Simulation summary

Task: estimate the DFT (r2SCAN) result for Sc2YZn6 [P6/mmm].
Answer: Y 4d contribution to N(E_F) in states per eV per Y atom 0.98, Sc 3d contribution to N(E_F) in states per eV per Sc atom 1.25 and Zn 3d contribution to N(E_F) in states per eV per Zn atom 0.014

Q: What does DFT (r2SCAN) give for BS2Se3Y6 [C2/m]?
A: The Y 4d contribution to N(E_F) in states per eV per Y atom is 0.59, the B 2p contribution to N(E_F) in states per eV per B atom is 0.14, the Se 4p contribution to N(E_F) in states per eV per Se atom is 0.074 and the S 3p contribution to N(E_F) in states per eV per S atom is 0.049.

Task: estimate the DFT (r2SCAN) result for Ag4CaGe2 [Cmmm].
Answer: Ca 3d contribution to N(E_F) in states per eV per Ca atom 0.25, Ag 4d contribution to N(E_F) in states per eV per Ag atom 0.056, Ge 4s contribution to N(E_F) in states per eV per Ge atom 0.062 and Ge 4p contribution to N(E_F) in states per eV per Ge atom 0.43

Task: estimate the DFT (r2SCAN) result for Fe4IrNi7 [P-1].
Answer: Fe 3d contribution to N(E_F) in states per eV per Fe atom 0.66, Ni 3d contribution to N(E_F) in states per eV per Ni atom 0.68 and Ir 5d contribution to N(E_F) in states per eV per Ir atom 0.59

Q: What does r2SCAN+rVV10 give for Ba3CaPt2 [C2/m]?
A: The Ba 5d contribution to N(E_F) in states per eV per Ba atom is 0.45, the Ca 3d contribution to N(E_F) in states per eV per Ca atom is 0.18 and the Pt 5d contribution to N(E_F) in states per eV per Pt atom is 0.040.

Q: What does DFT (r2SCAN) give for Ca2NiRh4As3 [P-4m2]?
A: The Ca 3d contribution to N(E_F) in states per eV per Ca atom is 0.30, the Ni 3d contribution to N(E_F) in states per eV per Ni atom is 0.79, the Rh 4d contribution to N(E_F) in states per eV per Rh atom is 0.50, the As 4s contribution to N(E_F) in states per eV per As atom is 0.031 and the As 4p contribution to N(E_F) in states per eV per As atom is 0.42.

Q: What does DFT (r2SCAN) give for Pd2Zn3Zr [P6/mmm]?
A: The Zr 4d contribution to N(E_F) in states per eV per Zr atom is 1.78, the Pd 4d contribution to N(E_F) in states per eV per Pd atom is 0.21 and the Zn 3d contribution to N(E_F) in states per eV per Zn atom is 0.013.

Task: estimate the DFT (r2SCAN) result for GaInZn [C2/m].
Answer: Zn 3d contribution to N(E_F) in states per eV per Zn atom 0.011, In 5s contribution to N(E_F) in states per eV per In atom 0.13, In 5p contribution to N(E_F) in states per eV per In atom 0.29, Ga 4s contribution to N(E_F) in states per eV per Ga atom 0.11 and Ga 4p contribution to N(E_F) in states per eV per Ga atom 0.28

Task: estimate the DFT (r2SCAN) result for Fe2TbZn20 [Fd-3m].
Answer: Tb 5d contribution to N(E_F) in states per eV per Tb atom 0.61, Fe 3d contribution to N(E_F) in states per eV per Fe atom 0.96 and Zn 3d contribution to N(E_F) in states per eV per Zn atom 0.007

Q: What does DFT (r2SCAN) give for AgPd2Y2 [P4/mbm]?
A: The Y 4d contribution to N(E_F) in states per eV per Y atom is 0.79, the Pd 4d contribution to N(E_F) in states per eV per Pd atom is 0.11 and the Ag 4d contribution to N(E_F) in states per eV per Ag atom is 0.041.

Q: What does DFT (r2SCAN) give for SrRh6Sb4 [P-6m2]?
A: The Sr 4d contribution to N(E_F) in states per eV per Sr atom is 0.26, the Rh 4d contribution to N(E_F) in states per eV per Rh atom is 0.66, the Sb 5s contribution to N(E_F) in states per eV per Sb atom is 0.027 and the Sb 5p contribution to N(E_F) in states per eV per Sb atom is 0.30.

Task: estimate the DFT (r2SCAN) result for Ag2BiY5 [I4/mcm].
Answer: Y 4d contribution to N(E_F) in states per eV per Y atom 1.11, Ag 4d contribution to N(E_F) in states per eV per Ag atom 0.063, Bi 6s contribution to N(E_F) in states per eV per Bi atom 0.015 and Bi 6p contribution to N(E_F) in states per eV per Bi atom 0.12

Task: estimate the DFT (r2SCAN) result for CaLaPdZn [Amm2].
Answer: Ca 3d contribution to N(E_F) in states per eV per Ca atom 0.48, La 5d contribution to N(E_F) in states per eV per La atom 1.33, La 4f contribution to N(E_F) in states per eV per La atom 0.12, Pd 4d contribution to N(E_F) in states per eV per Pd atom 0.10 and Zn 3d contribution to N(E_F) in states per eV per Zn atom 0.009

Q: What does DFT (r2SCAN) give for Cr6P4Y [P-6m2]?
A: The Y 4d contribution to N(E_F) in states per eV per Y atom is 0.29, the Cr 3d contribution to N(E_F) in states per eV per Cr atom is 0.42 and the P 3p contribution to N(E_F) in states per eV per P atom is 0.088.

Task: estimate the DFT (r2SCAN) result for CoNi2ZnN [P4/mmm].
Answer: Co 3d contribution to N(E_F) in states per eV per Co atom 0.65, Ni 3d contribution to N(E_F) in states per eV per Ni atom 0.37, Zn 3d contribution to N(E_F) in states per eV per Zn atom 0.004 and N 2p contribution to N(E_F) in states per eV per N atom 0.15

Task: estimate the r2SCAN+U result for Fe3O24P6V [R3].
Answer: Fe 3d contribution to N(E_F) in states per eV per Fe atom 0.092, V 3d contribution to N(E_F) in states per eV per V atom 0.041, P 3p contribution to N(E_F) in states per eV per P atom 0.005 and O 2p contribution to N(E_F) in states per eV per O atom 0.37

Task: estimate the DFT (r2SCAN) result for La3Y13 [Amm2].
Answer: La 5d contribution to N(E_F) in states per eV per La atom 0.88, La 4f contribution to N(E_F) in states per eV per La atom 0.12 and Y 4d contribution to N(E_F) in states per eV per Y atom 0.91

Q: What does DFT (r2SCAN) give for Ga4La3Ru2 [C2/m]?
A: The La 5d contribution to N(E_F) in states per eV per La atom is 0.45, the La 4f contribution to N(E_F) in states per eV per La atom is 0.067, the Ru 4d contribution to N(E_F) in states per eV per Ru atom is 0.46, the Ga 4s contribution to N(E_F) in states per eV per Ga atom is 0.035 and the Ga 4p contribution to N(E_F) in states per eV per Ga atom is 0.28.

Q: What does DFT (r2SCAN) give for TiMo5Ga2 [P-4m2]?
A: The Ti 3d contribution to N(E_F) in states per eV per Ti atom is 0.94, the Mo 4d contribution to N(E_F) in states per eV per Mo atom is 0.54, the Ga 4s contribution to N(E_F) in states per eV per Ga atom is 0.031 and the Ga 4p contribution to N(E_F) in states per eV per Ga atom is 0.19.

Task: estimate the DFT (r2SCAN) result for Cr3NPt [P-4m2].
Answer: Cr 3d contribution to N(E_F) in states per eV per Cr atom 0.85, Pt 5d contribution to N(E_F) in states per eV per Pt atom 0.32 and N 2p contribution to N(E_F) in states per eV per N atom 0.25

Task: estimate the DFT (r2SCAN) result for CaGa3Sr [Cmcm].
Answer: Sr 4d contribution to N(E_F) in states per eV per Sr atom 0.42, Ca 3d contribution to N(E_F) in states per eV per Ca atom 0.34, Ga 4s contribution to N(E_F) in states per eV per Ga atom 0.008 and Ga 4p contribution to N(E_F) in states per eV per Ga atom 0.50

Task: estimate the DFT (r2SCAN) result for Ca5CuAg2 [Pbam].
Answer: Ca 3d contribution to N(E_F) in states per eV per Ca atom 0.49, Cu 3d contribution to N(E_F) in states per eV per Cu atom 0.028 and Ag 4d contribution to N(E_F) in states per eV per Ag atom 0.021

Q: What does DFT (r2SCAN) give for TiTa3Fe4 [P4/mmm]?
A: The Ti 3d contribution to N(E_F) in states per eV per Ti atom is 0.37, the Ta 5d contribution to N(E_F) in states per eV per Ta atom is 0.54 and the Fe 3d contribution to N(E_F) in states per eV per Fe atom is 0.42.

Task: estimate the DFT (r2SCAN) result for Al2CaMgPd2 [P-3m1].
Answer: Ca 3d contribution to N(E_F) in states per eV per Ca atom 0.34, Pd 4d contribution to N(E_F) in states per eV per Pd atom 0.18 and Al 3p contribution to N(E_F) in states per eV per Al atom 0.64